PtLa$_2$Ge (Amm2); DFT-PBEsol; lowest zone-center optical phonon frequency (negative if imaginary) 69.30 1/cm; electron-phonon interaction constant lambda 0.435; electron mean free path at 300 K 4.998 nm